Ga-doped ZnO (P63mc, 6.25% of Zn sites substituted, 2.6×10²¹ cm⁻³), periodic dopants in the neutral charge state, lattice vectors of the r2SCAN-relaxed undoped host, spin-orbit effects omitted | HSE06 on r2SCAN geometries (remark: this method missed its lab check) | BM shift (undoped host, RBA, same electron density n) 1.999 eV | optical effective mass for the same electron doping modeled by a rigid Fermi-level shift in the undoped host 0.550 m_0 | unscreened Drude plasma frequency of the pure host with equivalent rigid-band electron doping 2.57 eV